First-principles data

Within r2SCAN+rVV10, a zero-bias junction of FE Hf0.5Zr0.5O2(001) (Pca2_1) with O-terminated RuO2(100) on both sides (8 cation planes thick, ordered alloy, rutile RuO2 strained to fit the film, abrupt single-domain model, polarization counted from cubic fluorite, with 1/2 O removed and 1/2 F added for each outermost cation at its top interface, polarized toward the top interface, at the interface that the polarization points toward) (remark: not checked against measurements; an electrode reconstructed; the film reconstructed here) is found to have an areal number density of film O to electrode Ru contacts of 3.8 per nm², a closest O(film)···Ru(electrode) contact of 2.01 angstrom, a mean interfacial bond length between film O and electrode Ru of 2.07 angstrom, an areal number density of film Zr to electrode O contacts of 7.6 per nm², a closest Zr(film)···O(electrode) contact of 2.03 angstrom and a mean interfacial bond length between film Zr and electrode O of 2.16 angstrom.
the sublimation 1/2 Y2(C2H12B2N)6(s) → YB6C6H36N3(g) (C2H12B2N has SMILES [BH3-][N+]([BH3-])(C)C) (molecular crystal, space group No. 33, 4 formula units per primitive cell) was studied in PBE0-D4//rev-vdW-DF2 (remark: the same calculation in rev-vdW-DF2 missed its lab check on differences between like compounds), where its static sublimation energy without vibrational contributions equals 101.1 kJ/mol and its ΔH_sub(298 K) estimated as ΔE_static − 2RT equals 96.2 kJ/mol.
An In atom (bonded to 5 O; to 4 O without the defect; 2.91 Å from the defect) at interstitial H (charge -1; as a hydroxyl; nearest metals Zn at 2.4 Å, Zn at 2.4 Å, In at 2.6 Å, Zn at 2.7 Å and In at 2.9 Å) in amorphous In-Zn oxide (In:Zn = 1:5) was studied in r2SCAN (remark: such values missed their lab check, which had only other elements; a learned potential made the glass; it may ionize in a larger cell; metals trap two of the electrons, and in HSE06 such forms are almost never as stable as charge +1; the sign means little, as η is near 1), where its ¹¹⁵In NQCC (C_Q) equals 245 MHz and its η_Q equals 0.93.
A Ni substitutional in α-Fe was studied in PBEsol, where its local magnetic moment on the solute atom equals 0.9 Bohr magnetons and its ΔM_tot (defective minus pristine cell) equals 0.0 Bohr magnetons.
Within BEEF-vdW on rev-vdW-DF2 geometries, an ordered monolayer of the phosphonic acid C12H27O3P (R-PO(OH)2 → RPO3H* + H*, R = dodecyl, H* on a surface anion) on bare wurtzite ZnO(10-10) (remark: not checked against measurements; a small difference, which magnifies errors; at one density or more, a proton has passed between the heads, so the equation gives their average form) is found to have an energy change per molecule added on taking the packing density from 2.98 to 3.98 per nm² (negative if energy is released) of -1.9 eV.
Within r2SCAN+rVV10, the band of the antisymmetric Hf-Cl stretch of Cl bonded to Hf (mixed with the motion of the slab's own bonds; one mode per cell) at the reacting site after the step HfCl3* → HfCl2* + Cl* (earlier: HfCl4 dissociates at its bond to Cl) on clean Si(100)-p(2×2) with buckled dimers (1.2 nm² surface cell) (remark: not checked against measurements; the product may have lower forms; less sure, as it couples to atoms that were held) is found to have an infrared band strength per cell for out-of-plane polarisation of 6.6 km/mol.
A Si atom (bonded to 2 H, and to 4 Mo of the surface) of intact adsorbed SiH2 on clean (110) surface of molybdenum (adsorption density 0.89 nm⁻²) was studied in RPBE ΔSCF on r2SCAN+rVV10 geometries (remark: not checked against measurements; at best metastable, as a reacted form is lower), where its shift in Si 2p3/2 core ionisation energy (binding energy plus adsorbate-free surface work function) relative to silicon attached to 2 H in SiH2 gas equals -4.66 eV.
gaseous Al(iBu) (name: isobutylaluminium) was studied in binary-encounter-Bethe (BEB) theory on G0W0 levels//ωB97X-D3(BJ) (remark: not checked against measurements), where its total electron-impact ionization cross section Q_ion(50 eV) equals 15.6 Å², its total electron-impact ionization cross section Q_ion(70 eV) equals 15.9 Å², its total electron-impact ionization cross section Q_ion(100 eV) equals 15.0 Å², its total electron-impact ionization cross section Q_ion(200 eV) equals 11.4 Å², its total electron-impact ionization cross section Q_ion(500 eV) equals 6.47 Å² and its total electron-impact ionization cross section Q_ion(1000 eV) equals 3.87 Å².
Na on Mg's site in MgO in Fm-3m (net spin 1 μB at charge 0 and 0 μB at charge -1) was studied in DD-r2SCAN (remark: from an extrapolated curve; such values missed their lab check), where its reorganisation energy λ for q = 0, starting at the q = -1 equilibrium geometry equals 1.29 eV and its Huang–Rhys factor in charge state 0, starting from the geometry of charge state -1 equals 20.
Within PBEsol ΔSCF on r2SCAN+rVV10 geometries, a surface Cu atom (bonded to 8 Cu, and to Si of the adsorbate; level with the adsorbate-free surface's top heavy atom; one of 2 alike) beside reacted Si2H6 (split into 2 × SiH3 (on Cu)) on clean (100) surface of copper (adsorption density 0.99 nm⁻²) (remark: its lab check passed, but had no case like this; other products may be lower) is found to have a BE(Cu 2p3/2) relative to the Fermi edge with single-line experimental calibration of 932.80 eV and a Cu 2p3/2 binding energy shift relative to the substrate peak of -0.01 eV.
Within PBEsol, the band of the C-H stretch of CH bonded to two C and O (one mode per cell) at the reacting site after the step O-HfCl3* + iPrOH → O-HfCl2(OiPr)* + HCl (earlier: HfCl4 binds at O-H and loses Cl as HCl) on (101) surface of α-cristobalite SiO2 with 4.9 Q³ silanols/nm² (1.6 nm² surface cell) (remark: not checked against measurements; another conformer than in r2SCAN+rVV10; the product may have lower forms) is found to have an infrared band strength per cell for out-of-plane polarisation of 15 km/mol.
An In atom (bonded to 6 O; 2.61 Å from the defect) (the higher in coupling of 2 such) at interstitial H (charge -1; as a hydroxyl; nearest metals Zn at 2.5 Å, In at 2.6 Å, In at 2.6 Å, In at 2.7 Å and In at 3.1 Å) in amorphous In-Zn oxide (In:Zn = 5:1) was studied in r2SCAN (remark: such values missed their lab check, which had only other elements; a learned potential made the glass; it may ionize in a larger cell; metals trap two of the electrons, and in HSE06 such forms are almost never as stable as charge +1; includes a lasting rearrangement of the glass), where its ¹¹⁵In NQCC (C_Q) equals 149 MHz and its η_Q equals 0.36.
Si3H8 adsorbed on Ni/Si-terminated NiSi(111) precovered with 1.9 Me-amd per nm² (1.54 nm² cell, Me-amd: N,N'-dimethylacetamidinate) was studied in optB88-vdW//rev-vdW-DF2 (remark: the same calculation in rev-vdW-DF2 missed its lab check on clean surfaces; the layer rearranges into a higher form than its reference, and a lower one may exist; an adsorbed state may be short-lived; it may split as it lands; the search may have missed a lower arrangement of the layer; the clean surface's cell may differ in width), where its shift in adsorption energy vs. the clean surface (positive if weaker) equals -0.01 eV.
inward migration of fluorine at the Si/Ti-terminated (210) surface of TiSi (axes b < c < a, the most weakly bound atom of an adsorbed layer of 5.1 F atoms/nm² (5 per cell), with the others left on the surface, from its most stable site on the surface to that up to 2.15 Å deep) was studied in r2SCAN+rVV10 + harmonic transition-state theory on rescaled rev-vdW-DF2 geometries and vibrations (remark: not checked against measurements), where its decadic logarithm of the 200 °C rate coefficient in s⁻¹ equals -10.9, its decadic logarithm of the 300 °C rate coefficient in s⁻¹ equals -6.9 and its decadic logarithm of the 400 °C rate coefficient in s⁻¹ equals -4.0.
Within ωB97M-V/SMD//B3LYP-D4, the first transition state in the aqueous cleavage of the Si-Si bond of Si(OH)3-Si(OH)3 (a cluster model of silicon) by HF2⁻ (3 further explicit waters, etchant at 1 mol/L, associative path; at this point: Si-F forms) is found to have a WBI(Si–Si_leaving) of 0.80, an IAO partial charge of the central Si of 1.42 e, an intrinsic atomic orbital (IAO) charge of the departing silicon of 1.46 e and a Wiberg bond index of the forming Si–F bond of 0.17.
An O atom (bonded to 1 Ga and 3 Zn; 3.27 Å from the defect) at an O vacancy holding one H (charge -1; as H on metal; the missing O was bonded to 2 Ga and 1 Zn; nearest metals Zn at 1.7 Å, Ga at 1.7 Å, Ga at 2.1 Å, Zn at 3.4 Å and Ga at 3.5 Å) in amorphous gallium zinc oxide with an atomic Ga:Zn ratio of 1:1 was studied in HSE06 on r2SCAN geometries (remark: such values missed their lab check; a learned potential made the glass; metals trap two of the electrons), where its NQCC C_Q for ¹⁷O equals -2.82 MHz.